| Compound | Symmetry | System | Functional | Remark | Result |
|---|---|---|---|---|---|
| Mg₂SeI₂ | - | tellurium on the selenium site (Te_{Se}) in a sheet, 1 in every 7 substituted | PBEsol | - | electron affinity (EA) 3.59 eV |
| InSbTe3 | P2/m | sheet, 1 layer | LDA | doubtful: it includes the strain energy of another functional's geometry | formation energy per atom -0.11 eV atom⁻¹ |
| Ca₂Zn₇In | P-4m2, tetragonal | nickel on the zinc site (Ni_{Zn}) (site 3 of 5), Ni doping level: 3.57% | PBEsol | - | N(E) within ~0.4 eV of EF 0.464 states/eV per atom |
| Au₄GaSnSb₂ | I4/mmm, tetragonal | (100) face, 8.4 Å thick | r2SCAN | - | surface energy 0.41 J/m2 |
| TaVN | P3m1, trigonal | molybdenum on the tantalum site (Mo_{Ta}), 1 in every 9 substituted | PBEsol | - | N(E) within ~0.4 eV of EF 0.525 states/eV per atom |
| BaIn₂As₂ | P2/m, monoclinic | selenium on the arsenic site (Se_{As}) (site 2 of 4), Se doping level: 12.5% | r2SCAN | - | cell length a 10.28 Å; b-axis length 4.450 Å; c lattice constant 13.42 Å; doped-site bond distance d_avg, averaged over the 3 nearest neighbours 2.817 Å; change in cell volume per atom 1.467 % |
| Au₂Pd₃Sn₂ | C2/m, monoclinic | (100) face, 9.0 Å thick | PBEsol | - | E_vac − EF 4.69 eV |
| Co₄Pt₅Ni₄ | I4/m, tetragonal | - | PET-OMat-S (machine-learned potential) | - | c44 115.4 GPa; Voigt-Reuss-Hill Poisson ratio ν_VRH 0.307; longitudinal sound velocity vl (polycrystalline) 4.595 km s⁻¹; transverse elastic wave velocity in the polycrystal 2.425 km s⁻¹; Debye temperature from elastic constants 344.4 K |
| Ni3InSn2 | P6/mmm | Mg substituting for In, 1 in 6 | BEEF-vdW | - | N(E) within ~0.4 eV of EF 0.459 states/eV per atom |
| MgScPd₆ | P4/mmm, tetragonal | neutral palladium vacancy defect (Vac_{Pd}) (next to 8 Pd and 4 Sc), vs. pure elements, 32 atoms/cell | AM05 | doubtful: it includes the strain energy of another functional's geometry | formation energy 1.85 eV |
| Y₂PdPtAs₂ | Pmc2₁, orthorhombic | - | PBEsol | - | volume 19.5 Å^3/atom |
| RuNbO₄ | P-42₁m, tetragonal | - | PBEsol+DMFT | - | largest long-lived d-shell local moment in the paramagnetic state 0.539 μB; largest unscreened (instantaneous) d-shell local moment 1.459 μB; mass enhancement factor 2.126 |
| CoNi₆Ge₄ | P3m1, trigonal | neutral germanium vacancy defect (Vac_{Ge}) (next to 8 Ni), vs. pure elements, 33 atoms/cell | r2SCAN+rVV10 | doubtful: it includes the strain energy of another functional's geometry | formation energy 2.82 eV |
| Al₃In₂As₂Sb₃ | Cm, monoclinic | - | r2SCAN | - | CBM effective mass 0.08 mₑ |
| Rh₂Ge | Pnma, orthorhombic | (100) face, 5.4 Å thick | HISS | - | N(E) within ~0.2 eV of EF 0.431 states/eV per atom |
| BiAs₃S₆ | P2₁/m, monoclinic | two-dimensional (2D) nanosheet, 1 layer thick | rVV10 | - | formation energy per atom -0.20 eV atom⁻¹ |
| FeSi₂ | P4/mmm, tetragonal | calcium on the iron site (Ca_{Fe}), 1 in every 8 substituted | PBEsol | - | N(E) within ~0.4 eV of EF 0.493 states/eV per atom; degree of spin polarisation around EF 11.77 %; total spin magnetic moment of the cell 1.817 μB; highest spin moment of any atom 0.322 μB |
| BiSO | I4/mmm, tetragonal | - | PBEsol | - | B0 80 GPa |
| Cu₉Al₂In | Immm, orthorhombic | - | r2SCAN | - | N(E) within ~0.4 eV of EF 0.254 states/eV per atom; polycrystalline shear modulus in the Voigt-Reuss-Hill approximation 40.84 GPa; Young's modulus (Voigt–Reuss–Hill average) 111.8 GPa; highest Gamma-point phonon wavenumber of the calculated cell 309.8 cm-1; enthalpy of mixing ΔH_mix from the Fm-3m end members Cu₃Al and Cu₃In 3.212 meV atom⁻¹; Voigt-Reuss-Hill Poisson ratio ν_VRH 0.369 |
| Zn₆S₅Se | C2, monoclinic | neutral selenium-on-sulfur antisite defect (Se_{S}) (site 3 of 3), 36-atom supercell | HSE06 | - | average outward relaxation of the first-neighbor shell around the defect 0.086 Å; largest displacement magnitude among host-lattice atoms 0.087 Å |
| KTlSe₂ | I4/mcm, tetragonal | - | HSE06 | - | c44 6.96 GPa; Voigt-Reuss-Hill Poisson ratio ν_VRH 0.265; longitudinal sound velocity vl (polycrystalline) 2.481 km s⁻¹; transverse elastic wave velocity in the polycrystal 1.403 km s⁻¹; Debye temperature from elastic constants 149.4 K |
| Ti₂AlC | R-3m, rhombohedral | neutral aluminum vacancy defect (Vac_{Al}), 28-atom supercell | PBEsol | - | N(E) within ~0.4 eV of EF 0.515 states/eV per atom |
| CoNi₄Si₁₀ | C2/m, monoclinic | - | HSE06 | - | N(E) within ~0.4 eV of EF 0.162 states/eV per atom |
| Y₅InSe₄ | I4/m, tetragonal | (001) face, 8.7 Å thick | MS-B86bl | doubtful: it includes the strain energy of another functional's geometry | surface energy 0.51 J/m2 |
| CdGa₅Al₅O₁₆ | Cm, monoclinic | germanium on the gallium site (Ge_{Ga}) (site 3 of 4), 1 in every 5 substituted | r2SCAN | doubtful: the moment doesn't fit the electron count, so bands are partly filled on this k-mesh | total spin magnetic moment of the cell 0.875 μB; highest spin moment of any atom 0.205 μB |
| VSn₂ | P6₂22, hexagonal | - | LDA | - | N(E) within ~0.2 eV of EF 0.898 states/eV per atom; degree of spin polarisation around EF 3.43 %; highest spin moment of any atom 0.065 μB |
| BaV₃O₈ | R-3, rhombohedral | nitrogen on the oxygen site (N_{O}) (3-fold site), 1 in every 24 substituted | PBEsol | - | cell length a 5.008 Å; c lattice constant 21.60 Å; doped-site bond distance d_avg, averaged over the 2 nearest neighbours 1.752 Å; change in cell volume per atom 0.559 % |
| SrIn₅ | P6/mmm, hexagonal | (10-10) face, 9.0 Å thick | HISS | - | N(E) within ~0.2 eV of EF 0.363 states/eV per atom |
| Hf₃TiMn₃Ir | Pmmm, orthorhombic | - | r2SCAN | doubtful | volume 15.6 Å^3/atom |
| KTlSe₃ | Cmc2₁, orthorhombic | tin on the thallium site (Sn_{Tl}), 1 in every 8 substituted | HSE06 | - | calculated widest DOS gap near the Fermi level EF 0.764 eV; calculated E_gap (HOMO-LUMO) 0.000 eV |
| GaAlGe | - | (110) thin film, about 11 Å thick, orientation given in the ordered crystal's axes, with magnesium in place of the outermost aluminum | PBEsol | - | mean nearest-neighbour (NN) spacing 2.657 Å; thickness between the outermost atoms 9.450 Å; distance from a substituent to the closest unsubstituted atom of the slab 2.748 Å |
| γ-LiFeO₂ | I4₁/amd, tetragonal | (001) face, 4.1 Å thick | r2SCAN | - | total magnetic moment per atom 1.18 μ_B/atom |